DFT results

LDA predicts that BiInTeS2 (#6) has an excess enthalpy over a mechanical mixture of R3m BiInS3 and R3m BiInTe3 of 43.84 meV per atom.